Calculated properties

Calculations on a neutral Mn-on-S antisite in BaMnO8S2 (#148) (supercell size: 36 atoms) with r2SCAN yield an average nearest-neighbor outward relaxation at the defect site of 0.181 Å and a max. displacement of host atoms of 0.252 Å.
With r2SCAN, we obtain for a neutral Nb vacancy in La3NbO7 (#63) (supercell size: 44 atoms) an average nearest-neighbor outward relaxation at the defect site of 0.235 Å and a max. displacement of host atoms of 0.303 Å.
Calculations on a neutral Mo vacancy in ordered W0.75Mo0.25N (#31) (supercell size: 32 atoms) with r2SCAN yield an average nearest-neighbor outward relaxation at the defect site of 0.026 Å and a max. displacement of host atoms of 0.098 Å.
With r2SCAN, we obtain for a neutral Ga vacancy (next to 6 Fe, 7 Ga and 1 Zr) in ZrFe5Ga7 (C2) (26-atom cell) an average nearest-neighbor outward relaxation at the defect site of -0.040 Å and a max. displacement of host atoms of 0.573 Å.
With r2SCAN, we obtain for a neutral In-on-Au antisite in AuInSn (#216) (supercell size: 24 atoms) an average nearest-neighbor outward relaxation at the defect site of 0.099 Å and a max. displacement of host atoms of 0.109 Å.
With r2SCAN, we obtain for a neutral Sc vacancy in Al4LaSc (#12) (supercell size: 36 atoms) an average nearest-neighbor outward relaxation at the defect site of 0.024 Å and a max. displacement of host atoms of 0.312 Å.
With r2SCAN, we obtain for a neutral Ni vacancy in NbNi2Si4Ti (#99) (supercell size: 32 atoms) an average nearest-neighbor outward relaxation at the defect site of -0.048 Å and a max. displacement of host atoms of 0.231 Å.
Calculations on a neutral Ge vacancy in CaCo2GeSi (#107) (supercell size: 25 atoms) with r2SCAN yield an average nearest-neighbor outward relaxation at the defect site of -0.033 Å and a max. displacement of host atoms of 0.138 Å.
Calculations on a neutral Cl vacancy (site 1 of 2) in BrCl2Ru (#9) (supercell size: 32 atoms) with r2SCAN+D3(BJ) yield an average nearest-neighbor outward relaxation at the defect site of 0.056 Å and a max. displacement of host atoms of 0.086 Å.
With PBEsol, we obtain for a neutral Ti vacancy in Al3Mn4Ti2 (#164) (supercell size: 36 atoms) an average nearest-neighbor outward relaxation at the defect site of -0.032 Å and a max. displacement of host atoms of 0.144 Å.
With r2SCAN, we obtain for a neutral Zn vacancy (site 1 of 5) in Cd2S5Se2Zn5 (#160) (supercell size: 42 atoms) an average nearest-neighbor outward relaxation at the defect site of 0.015 Å and a max. displacement of host atoms of 0.218 Å.
Calculations on a neutral Ni vacancy (site 2 of 4) in MgNi8Y3 (#8) (supercell size: 36 atoms) with r2SCAN yield an average nearest-neighbor outward relaxation at the defect site of 0.032 Å and a max. displacement of host atoms of 0.069 Å.